{"formula": "CSe2", "sg": "P42/mnm", "case": "at 0.5 GPa, started as P42/mnm", "xc": "LDA", "enthalpy difference with respect to the Cmce structure [meV per atom]": 33.92}